When Fe₀.₅₉B₀.₃₅Ga₀.₀₆ amorphous alloy is calculated with r2SCAN (remark: a learned potential made the glass), the density is 7.018 g/cm³, the mean coordination is 11.6, the mean bond length is 2.378 Å and the formation energy is -0.0206 eV/atom. We ran r2SCAN on a-Hf₀.₅₈La₀.₄₂O₁.₇₉ (remark: a learned potential made the glass) and found that its static dielectric constant is 22.7. When amorphous silicon strontium oxynitride (Si₀.₉Sr₀.₁O₁.₇₃₄N₀.₁₁₁) is calculated with r2SCAN (remark: a learned potential made the glass), the static dielectric constant is 5.23. When amorphous Fe67Nb20B13 is calculated with r2SCAN (remark: a learned potential made the glass), the density is 7.790 g/cm³, the mean coordination is 12.3, the mean bond length is 2.596 Å and the formation energy is 0.0657 eV/atom. We ran r2SCAN on a-Zn₀.₄₅Ge₀.₃W₀.₂In₀.₀₅O₁.₇₂ (remark: a learned potential made the glass) and found that its static dielectric constant is 11.3. When a-Se₀.₄₉Si₀.₃₆In₀.₀₉As₀.₀₆ is calculated with r2SCAN (remark: a learned potential made the glass), the static dielectric constant is 11.2. When amorphous silicon zirconium aluminum oxynitride (Si₀.₇₉Zr₀.₁₂Al₀.₀₉O₀.₈₂N₀.₇₅₇) is calculated with r²SCAN+rVV10 (remark: a learned potential made the glass), the density is 3.157 g/cm³, the Young's modulus is 150 GPa, the mean coordination of the cations is 4.21, the mean bond length is 1.779 Å and the formation energy is -2.06 eV/atom. We ran r2SCAN on amorphous Zn50Mg22W20Ge8 oxide (remark: a learned potential made the glass) and found that its static dielectric constant is 11.9.